First-principles data

An Al atom (bonded to 3 O at 1.70 to 1.84 Å and 1 N at 1.86 Å; 0.8 Å into the amorphous Al2SiO5 from the interface at the N face (000-1) of GaN) in a stack of Al₂SiO₅/GaN(0001) stack was studied in r2SCAN ΔSCF on HSE06 geometries (remark: atoms' shifts narrowly missed their lab check; one small model of the interface; the frozen core made Al's shifts 12% off in test molecules), where its core-level Al 2p binding-energy shift (relative to the mean line inside the amorphous Al2SiO5) equals -0.88 eV.
Within PBEsol ΔSCF on r2SCAN geometries, a complex of a carbon substitutional on aluminum and a vacancy on the oxygen sublattice in alpha-Al₂O₃ (charge +1, atom: Al with 5 O at 1.81 to 1.94 Å, 2.0 Å from the defect) (remark: such values missed their lab check, which had only other elements) is found to have a core-level Al 2p binding-energy shift (relative to the perfect crystal) of 0.71 eV.
Al on Zr's site next to F on O's site in HfZrO4 (Pc) (polar orthorhombic phase, Hf and Zr in alternate (001) planes, charge 0, on the O site with 2 Zr at 2.04 to 2.16 Å and 1 Hf at 2.13 Å, atom: Al with 5 O at 1.90 to 1.98 Å and 1 F at 1.98 Å, part of the defect) was studied in PBEsol ΔSCF on r2SCAN geometries (remark: such values missed their lab check, which had only other elements), where its core-level Al 2p binding-energy shift (relative to Al on Hf's site at charge -1) equals 0.33 eV.
An Al atom (bonded to 7 Ti at 2.73 to 2.89 Å and 2 Hf at 2.76 to 3.02 Å; in the electrode's outer plane) in a stack of amorphous HfO₂ sandwiched between Ti₃AlC(001) electrodes was studied in r2SCAN ΔSCF (remark: atoms' shifts narrowly missed their lab check; one small model of the interface; the stack's own moments are left out; the frozen core made Al's shifts 12% off in test molecules), where its core-level Al 2p binding-energy shift (relative to the mean line inside the electrode) equals -0.52 eV.
Within PBEsol ΔSCF on r2SCAN geometries, Al on Ga's site next to interstitial Ga in beta-Ga2O3 (C2/m) (charge +3, on the Ga site with 4 O at 1.84 to 1.87 Å, atom: Al with 6 O at 1.79 to 2.14 Å and 1 Ga at 2.49 Å, part of the defect) (remark: such values missed their lab check, which had only other elements) is found to have a core-level Al 2p binding-energy shift (relative to Al on Ga's site at charge 0) of 1.04 eV.
Within PBEsol ΔSCF on HSE06 geometries, an Al atom (bonded to 5 O at 1.83 to 1.96 Å; 1.6 Å from the defect's centre; 0.1 Å into the amorphous HfO2 from the interface) at an O vacancy (charge +2; 1.7 Å into the amorphous HfO2 from the interface) in a stack of amorphous HfO₂ on an amorphous Al₂O₃ substrate (remark: atoms' shifts narrowly missed their lab check; one small model of the interface; includes a wider rearrangement of the stack; the frozen core made Al's shifts 12% off in test molecules) is found to have a core-level Al 2p binding-energy shift (relative to the same atom without the defect) of 0.28 eV, an initial-state part of the Al 2p shift (relative to the same atom without the defect) of 0.27 eV and a final-state (screening) part of the Al 2p shift (relative to the same atom without the defect) of 0.01 eV.
Within HSE06 ΔSCF, an Al atom (bonded to 2 O at 1.79 to 1.94 Å and 2 N at 1.87 to 1.89 Å; 2.0 Å from the defect's centre; 0.8 Å into the Al0.25Ga0.75N from the interface at the Ga face (0001) of Al0.25Ga0.75N) at an N vacancy (charge +3; 1.5 Å into the Al0.25Ga0.75N from the interface at the Ga face (0001) of Al0.25Ga0.75N) in a stack of Al₂O₃/Al₀.₂₅Ga₀.₇₅N(0001) stack (remark: atoms' shifts narrowly missed their lab check; one small model of the interface; the glass has partly ordered; includes a wider rearrangement of the stack; atoms move off their sites; the frozen core made Al's shifts 12% off in test molecules; not converged with the cell's size) is found to have a core-level Al 2p binding-energy shift (relative to the same atom without the defect) of 1.48 eV.
Within PBEsol ΔSCF on r2SCAN geometries, a complex of a germanium substitutional on aluminum and a vacancy on the nitrogen sublattice in aluminum nitride (AlN) (charge 0, atom: Al with 3 N at 1.89 to 1.91 Å, 1.8 Å from the defect) (remark: such values missed their lab check, which had only other elements) is found to have a core-level Al 2p binding-energy shift (relative to the perfect crystal) of -0.11 eV.